Compound	Symmetry	Case	Method	Remark	Mean electron effective mass [electron masses]	observed
GeHf3O8	Cmmm	-	r²SCAN	-	0.58	-
SrSn2O3	P21/m	-	GGA-PBEsol	-	0.61	-
high quartz (SiO2)	-	+1.5% strain applied along the [1-100] axis	GGA-PBEsol	-	0.52	SiO2 (amorphous): electron mass = 0.5 m_e (film, tunnelling effective mass, thermally grown thin oxide, Fowler-Nordheim tunnelling)
Ga3PAs2	P3m1, No. 156	-	GGA-PBE	-	0.04	-
WMoS3Se	P3m1, No. 156	(0001)-plane biaxial strain: +1.2%	DFT-LDA	-	0.36	-
Zn7S5Se2	I-4m2, No. 119	-	PBEsol+D3	-	0.15	-
As6SSe4Te4	-	two-dimensional structure	r²SCAN	-	0.13	-
clinopyroxene MgGeO3	C2/c	+2.4% uniaxial strain along [001]	GGA-PBE	-	0.36	-
LiNbO2S	Cc, No. 9	-	GGA-PBE	-	0.59	-
PbZnSSe	P3m1, No. 156	-	DFT-LDA	-	0.35	-
Hf2ZrO6	I4/mmm, No. 139	at p = 4 GPa	r²SCAN	-	1.02	-
Zn3TeO6	R3, No. 146	-	mBJ	-	0.39	-
SnO	Cmc2_1, No. 36	at p = 4 GPa	DFT-LDA	doubtful	0.20	-
Ge2Si3	R-3m, No. 166	-	GGA-PBEsol	-	0.27	-
AgLi3H8N4	I-4, No. 82	-	AM05	-	0.50	-
Na2TaAsO6	R-3	-	DFT-LDA	-	0.45	-